First-principles data

crystal & symmetry & theory & range-separation parameter μ [Å⁻¹] \\
\hline
NaCuZrSe3 & Pnma & a fit to the RPA's screening (on r²SCAN's bands) & 1.21 \\
scheelite-type LuVO4 & I41/a & a fit to the RPA's screening (on r²SCAN's bands) & 1.48 \\
AgMg2GaTe4 & I-4 & a fit to the RPA's screening (on r²SCAN's bands) & 1.12 \\
Lu2Sn2O7 & Fd-3m & a fit to the RPA's screening (on r²SCAN's bands) & 1.45 \\
forsterite (Mg2SiO4) & Pnma & a fit to the RPA's screening (on r²SCAN's bands) & 1.44 \\
CdAlSbS & Pmn2_1 & a fit to the RPA's screening (on r²SCAN's bands) & 1.16 \\
Bi12TiO20 & I23 & a fit to the RPA's screening (on r²SCAN's bands) & 1.30 \\
Ca6N3I2Br & P-3m1 & a fit to the RPA's screening (on r²SCAN's bands) & 1.27 \\
YGaO3 & R-3 & a fit to the RPA's screening (on r²SCAN's bands) & 1.46 \\
SrAg2GeS4 & I222 & a fit to the RPA's screening (on r²SCAN's bands) & 1.27 \\
calcium orthovanadate (Ca3V2O8) & C2/m & a fit to the RPA's screening (on r²SCAN's bands) & 1.41 \\
RbSbTeO6 & Imma & a fit to the RPA's screening (on r²SCAN's bands) & 1.36 \\